Calculated properties

GGA-PBE predicts that InGa3Al2N6 [Cm] (+1.5% (001) biaxial strain) has a mean atomic volume of 12.3 Å³/atom.